| crystal | system | functional | cerium–chlorine Wiberg bond order (WBO) | lowest Ce–OH2 Wiberg bond index | largest Wiberg index between cerium and any aqua ligand |
|---|---|---|---|---|---|
| [CeCl2(H2O)6]²⁺ complex in water | square antiprismatic, singlet | ωB97M-V/SMD//B3LYP-D4 with no outer waters | 1.06 | 0.39 | 0.42 |